At the r²SCAN level, Bi segregant at the Ti-terminated Cu(111)/TiN(111) coincidence interface (preferred site, area per solute 0.66 nm², surface cell ratio 4:3, relative rotation 30°, residual TiN strain -2.4% / -2.4%) (remark: an idealized interface, with no sites tried inside the TiN) shows a shortest Bi-Cu distance from the solute of 2.53 Å, a shortest Bi-Ti distance from the solute of 2.66 Å and a Voronoi volume of the Bi solute of 14.4 Å³.